DFT results

When NH on NH-precovered Rh(211) (precoverage 9.4 nm⁻²) (slab cell with a surface area of 1.07 nm²) is calculated with optB88-vdW//rev-vdW-DF2 (remark: the same calculation in rev-vdW-DF2 missed its lab check on clean surfaces), the formation energy (against NH3(g) and H2(g)) is 1.09 eV and the change in adsorption energy from the clean surface (positive if weaker) is 1.32 eV.
We ran optB88-vdW//rev-vdW-DF2 on hydrogen atom adsorbed on Al/Ni-terminated NiAl (110) with a prior H coverage of 8.5 per nm² (slab cell with a surface area of 1.64 nm²) (remark: the same calculation in rev-vdW-DF2 missed its lab check on clean surfaces) and found that its formation energy (against H2(g)) is -0.04 eV.
When Ni(CH3N(CH2)CH2CH2N(CH3)CH3) adsorbed on Al-terminated Ni2Al3(10-11) is calculated with optB88-vdW//rev-vdW-DF2 (remark: the same calculation in rev-vdW-DF2 missed its lab check), the formation energy (against Ni(s), CH4(g), NH3(g) and H2(g)) is 3.74 eV.
When a Si vacancy near the HfO<sub>2</sub>/Si(001) interface (0.3 Å into the Si from interface 2, the lower (001) face of Si against HfO2, at a site bonded to 2 O + 2 Si, Fermi level at the VBM of Si, against Si) is calculated with HISS (remark: one site in one model; the defect moves or rebonds away from this site; includes a wider rearrangement of the stack; not checked against measurements), the formation energy (charge +1) is 2.22 eV.